Formula & Space group & Theory & Elastic shear modulus [GPa] & Young modulus [GPa] & Poisson's ratio (μ) & Volumetric mass density [g cm⁻³] & Modulus of hydrostatic compression [GPa] & Elastic anisotropy index Aᵁ & experimental value \\
\hline
H7O9P3Rb2 & P-1 & r2SCAN meta-GGA & 6.4 & 16.8 & 0.32 & 2.40 & 13.6 & 2.5 & - \\
GeNi4SiSr2 & P-3m1 & r2SCAN meta-GGA & 37.5 & 97.8 & 0.31 & 5.68 & 79.5 & 2.5 & - \\
O8Pb5S & P21/c & r2SCAN meta-GGA & 15.8 & 40.1 & 0.27 & 7.79 & 27.2 & 0.65 & density 8.1 g/cm³ (monoclinic, experimental) \\
CrSe3Si & R-3 & r2SCAN+rVV10 & 22.3 & 55.9 & 0.25 & 4.78 & 28.8 & 5.7 & - \\
CuFeIn2Rh4 & P4/mmm & r2SCAN meta-GGA & 72.3 & 192 & 0.33 & 10.7 & 189 & 0.75 & - \\
AlFeRu2 & Fm-3m & r2SCAN meta-GGA & 130 & 329 & 0.26 & 9.03 & 232 & 0.26 & - \\
AlN8Ta7 & Fm-3m & r2SCAN meta-GGA & 129 & 343 & 0.33 & 14.1 & 338 & 2.8 & - \\
STeZr & R3m & r2SCAN+rVV10 & 15.8 & 40.4 & 0.28 & 5.05 & 25.2 & 5.8 & - \\